Computed values

Crystal; Space group; System; Functional; Remark; Result; expt.
BaCrSb2; I4/mmm; -1.2% uniaxial strain along [100]; PBE; -; "lattice parameter c 25.10 Å; calculated density 5.963 g/cm³; average nearest-neighbor distance ⟨dNN⟩ 3.031 Å; minimum first-shell distance around Sb 2.742 Å; longest Sb bond length in the first coordination shell 3.099 Å; mean ε_trans 0.404 %"; -
V₄TaHfN₆; P3m1; (101̄0) in-plane biaxial strain of -0.8%; r²SCAN; -; "lattice parameter c 14.51 Å; calculated density 9.543 g/cm³; average nearest-neighbor distance ⟨dNN⟩ 2.093 Å; minimum first-shell distance around V 2.053 Å; longest V bond length in the first coordination shell 2.103 Å; ε⊥ (normal to the (101̄0) plane) 0.756 %"; -
Nb₂CaBaO₆; P4/mmm; +0.75% strain applied along the [100] axis; PBEsol; -; "lattice parameter c 8.034 Å; calculated density 5.816 g/cm³; average nearest-neighbor distance ⟨dNN⟩ 2.167 Å; minimum first-shell distance around Ca 2.782 Å; longest Ca bond length in the first coordination shell 2.857 Å; mean ε_trans -0.185 %"; -
TlW₃O₉; P6mm; (101̄0) in-plane biaxial strain of -1.2%; PBE; -; "lattice parameter c 3.800 Å; calculated density 8.177 g/cm³; average nearest-neighbor distance ⟨dNN⟩ 2.003 Å; minimum first-shell distance around Tl 3.092 Å; longest Tl bond length in the first coordination shell 3.114 Å; ε⊥ (normal to the (101̄0) plane) 0.441 %"; -
ordered MgS₀.₅Se₀.₅; R3̄m; (112̄0) in-plane biaxial strain of +2.4%; PBEsol; -; "lattice parameter c 18.87 Å; calculated density 3.407 g/cm³; average nearest-neighbor distance ⟨dNN⟩ 2.655 Å; minimum first-shell distance around Mg 2.635 Å; longest Mg bond length in the first coordination shell 2.750 Å; ε⊥ (normal to the (112̄0) plane) -1.254 %"; -
Th₃Si₂; P4/mbm; (100) in-plane biaxial strain of -1%; r²SCAN; -; "lattice parameter c 4.127 Å; calculated density 9.841 g/cm³; average nearest-neighbor distance ⟨dNN⟩ 2.859 Å; minimum first-shell distance around Th 3.087 Å; longest Th bond length in the first coordination shell 3.556 Å; ε⊥ (normal to the (100) plane) 0.693 %"; "unstrained Th3Si2 (D5a, P4/mbm): density 9.8 g/cm³ (calculated from lattice constants, X-ray); unstrained Th3Si2 (tetragonal, P4/mbm): a = 7.841, c = 4.166 Å"
ZrHf₃Si₄S₄; I4mm; (100) in-plane biaxial strain of +1.6%; PBE; -; "lattice parameter c 16.50 Å; calculated density 6.944 g/cm³; average nearest-neighbor distance ⟨dNN⟩ 2.590 Å; minimum first-shell distance around S 2.642 Å; longest S bond length in the first coordination shell 3.250 Å; ε⊥ (normal to the (100) plane) -0.753 %"; -
ilmenite SnCdO₃; R3̄; (112̄0) in-plane biaxial strain of +4.5%; PBEsol; -; "lattice parameter c 15.67 Å; calculated density 6.772 g/cm³; average nearest-neighbor distance ⟨dNN⟩ 2.104 Å; minimum first-shell distance around Cd 2.228 Å; longest Cd bond length in the first coordination shell 2.615 Å; ε⊥ (normal to the (112̄0) plane) -4.030 %"; "unstrained SnCdO3 (ilmenite, R-3): a = 5.453, c = 14.96 Å (298 K); unstrained SnCdO3 (perovskite type, Pnma): density 7.615 g/cm³ (X-ray cell volume)"
MgGe₂SnO₅; P3m1; -; rVV10; doubtful; lattice parameter c 14.80 Å; -
Fe3SeTe2; P4mm; -3% uniaxial strain along [100]; PBE+D3(BJ); -; "lattice parameter c 18.34 Å; calculated density 7.240 g/cm³; average nearest-neighbor distance ⟨dNN⟩ 2.465 Å; minimum first-shell distance around Te 2.552 Å; longest Te bond length in the first coordination shell 2.584 Å; mean ε_trans 1.228 %"; -
NbHfPb₂O₆; P4/mmm; (100) in-plane biaxial strain of +1.5%; PBEsol; -; "lattice parameter c 8.268 Å; calculated density 9.400 g/cm³; average nearest-neighbor distance ⟨dNN⟩ 2.203 Å; minimum first-shell distance around Hf 2.019 Å; longest Hf bond length in the first coordination shell 2.107 Å; ε⊥ (normal to the (100) plane) -0.874 %"; -
SnMgPb₃S₅; I4mm; (100) in-plane biaxial strain of +1%; PBEsol; -; "lattice parameter c 29.00 Å; calculated density 6.300 g/cm³; average nearest-neighbor distance ⟨dNN⟩ 2.703 Å; minimum first-shell distance around Sn 2.630 Å; longest Sn bond length in the first coordination shell 3.195 Å; ε⊥ (normal to the (100) plane) -0.721 %"; -